Simulation summary

Q: What does LDA give for CuNiSrZn2 (Cmcm) (with the lattice vectors of SrNiAuZn2)?
A: The density of states within about 0.2 eV of the Fermi level is 0.497 states/eV per atom.

Task: estimate the PET-OMat-S (machine-learned potential) result for AuCuGaInSe2Te2 (P1).
Answer: volume 28.2 Å³/atom

Q: What does PBEsol give for Cd3Hg2S4Te (Imm2) (2 GPa) (remark: without LO-TO splitting)?
A: The highest zone-center phonon frequency is 285 cm-1.

Q: What does HSE06 give for InLiMgO3 (Imm2)?
A: The calculated band gap is 4.18 eV.